First-principles data

r²SCAN+SOC run on AuAg4In in Cmmm, (100) surface, 4.1 Å film (remark: doubtful) finished: density of states within about 0.2 eV of the Fermi energy = 0.414 states/eV per atom